Within harmonic transition-state theory on RPBE//rev-vdW-DF2, the reaction Co(CH3CH(CH2)CH3)(tmeda)Cl* → Co(tmeda)Cl* + CH3CH(CH2)CH3* on Al/Co-terminated CoAl(110) (tmeda: tetramethylethylenediamine) (remark: a bond is so stretched that an adsorbate may be little more than its pieces; the barrier may be far too high, as the path may not begin at the reactant's lowest pose) is found to have a base-10 logarithm of the forward reaction rate constant in s⁻¹ at 200 °C of 7.1, a base-10 logarithm of the forward reaction rate constant in s⁻¹ at 300 °C of 8.1 and a base-10 logarithm of the forward reaction rate constant in s⁻¹ at 400 °C of 8.8.